Calculated properties

Calculations on CaNiAs2 (I-4m2, #119) with DFT-r2SCAN yield a wavelength of the dip in reflectivity of 670 nm and a minimum reflectance of the dip of 35 %.

With DFT-r2SCAN, we obtain for BaPd2Au3 (P6/mmm, #191) a wavelength of the dip in reflectivity of 570 nm and a minimum reflectance of the dip of 46 %.

With r2SCAN+rVV10, we obtain for Ba3La3ScTe8 (R-3m, #166) a wavelength of the dip in reflectivity of 410 nm and a minimum reflectance of the dip of 24 %.

Calculations on La2Pd3AgZn4 (P-4m2, #115) with DFT-r2SCAN yield a wavelength of the dip in reflectivity of 390 nm and a minimum reflectance of the dip of 44 %.

With DFT-r2SCAN, we obtain for Sc2ZrSe4 (C2/m, #12) a wavelength of the dip in reflectivity of 580 nm and a minimum reflectance of the dip of 19 %.

With r2SCAN+rVV10, we obtain for BaSrBiF2 (I4mm, #107) a wavelength of the dip in reflectivity of 480 nm and a minimum reflectance of the dip of 7 %.

Calculations on Sr2PdAuP2 (P-6m2, #187) with DFT-r2SCAN yield a wavelength of the dip in reflectivity of 690 nm and a minimum reflectance of the dip of 22 %.

Calculations on Ba2Sn6Bi (P-3m1, #164) with DFT-r2SCAN yield a wavelength of the dip in reflectivity of 420 nm and a minimum reflectance of the dip of 57 %.

Calculations on Sr2PdAu3As4 (P-4m2) with DFT-r2SCAN yield a wavelength of the dip in reflectivity of 540 nm and a minimum reflectance of the dip of 35 %.

With DFT-r2SCAN, we obtain for Y2Pt3Zn (P6_3/mmc, #194) a wavelength of the dip in reflectivity of 610 nm and a minimum reflectance of the dip of 51 %.

Calculations on SrCu9Ge4 (I4/mcm) with DFT-r2SCAN yield a wavelength of the dip in reflectivity of 700 nm and a minimum reflectance of the dip of 62 %.

With DFT-r2SCAN, we obtain for CaCu2Zn4 (I4/mmm, #139) a wavelength of the dip in reflectivity of 610 nm and a minimum reflectance of the dip of 51 %.

With DFT-r2SCAN, we obtain for Mg6Ga5Bi (Cmmm, #65) a wavelength of the dip in reflectivity of 450 nm and a minimum reflectance of the dip of 68 %.

With DFT-r2SCAN, we obtain for CaCu2BS4 (I-42m, #121) a wavelength of the dip in reflectivity of 720 nm and a minimum reflectance of the dip of 11 %.

Calculations on ReGe2 (C2/m, #12) with DFT-r2SCAN yield a wavelength of the dip in reflectivity of 560 nm and a minimum reflectance of the dip of 40 %.

With r2SCAN+rVV10, we obtain for Ag3Te2 (P-42_1m, #113) a wavelength of the dip in reflectivity of 620 nm and a minimum reflectance of the dip of 18 %.